{"formula": "K2NiF5", "sg": "Pnma", "xc": "r²SCAN+U", "lowest zone-center optical mode frequency found in either magnetic configuration [1/cm]": 65, "spin-induced phonon frequency shift at the Gamma point [1/cm]": 23}